First-principles data

Vacancy-mediated lead self-diffusion in alpha-PbO (No. 129) (ion charge: 2, path: the easiest) was studied in HSE06 on a learned potential's paths, where its migration barrier equals 1.09 eV.
Within r2SCAN with HSE06 band edges, a germanium-on-silicon substitution (Ge_{Si}) in 3C-SiC (No. 216) (at the allowed chemical potentials that minimize its formation energy) is found to have a formation energy with Fermi level in mid gap of 0.85 eV.